Computed values

AuCu3-type TmPt3 by r2SCAN meta-GGA -> Im ε_inter at ħω = 3 eV 20, Im ε_inter at ħω = 5 eV 12